Calculated properties

| formula | symmetry | case | theory | remark | result |
|---|---|---|---|---|---|
| trigonal Zn3S2Te | P3m1, No. 156 | ε_biax = -1.5% in the (0001) plane | DFT-r2SCAN | - | out-of-plane strain normal to (0001) 0.897 % |
| tetragonal ScYSbAsO8 | I-4m2, No. 119 | - | DFT-HSE06 | - | calculated minimum direct energy gap 4.749 eV |
| hexagonal Al3Ag2La | P6/mmm, No. 191 | lattice fixed to that of LaPd2Al3 | LDA (VWN) | - | calculated band gap 0.0 eV |
| monoclinic SnHfS4 | P2/m, No. 10 | - | r2SCAN+rVV10 | - | calculated band gap 0.3 eV |
| orthorhombic MoTi2NbB4 | Amm2, No. 38 | - | PET-MAD-S 1.6 (machine-learned potential) | - | lowest optical phonon frequency at Γ (imaginary shown as negative) 190.9 cm⁻¹ |
| tetragonal SnAlCuSe4 | I-4, No. 82 | ε_biax = +2% in the (001) plane | DFT (LDA) | without LO-TO splitting | highest phonon wavenumber at q = 0 (without LO–TO splitting) 345 cm⁻¹ |
| tetragonal ZnNi2Pd | P4/mmm, No. 123 | - | DFT-HSE06 | - | lowest optical phonon frequency at Γ (imaginary shown as negative) 132.6 cm⁻¹ |
| hexagonal HfSi2 (hafnium disilicide) | P6422, No. 181 | lattice fixed to that of TaSi2 | SCAN | - | DOS near EF (about ±0.2 eV) 0.321 states/eV per atom |
| orthorhombic Ta3TeS | Cmcm, No. 63 | - | HSE06+D3(BJ) | - | DOS near EF (about ±0.4 eV) 0.460 states/eV per atom; highest phonon frequency at q = 0 for the cell used in the calculation 311.0 cm⁻¹ |
| monoclinic AlAcLi2Te3S | Cm, No. 8 | - | DFT-PBEsol | - | me* 0.49 m₀ |
| tetragonal Au2Hf | I4/mmm, No. 139 | lattice fixed to that of TiAu2 | DFT-HSE06 | - | lowest optical phonon frequency at Γ (imaginary shown as negative) 123.7 cm⁻¹ |
| SrGaH5 | P21 | - | DFT-r2SCAN | - | atomic volume 12 Å^3/atom |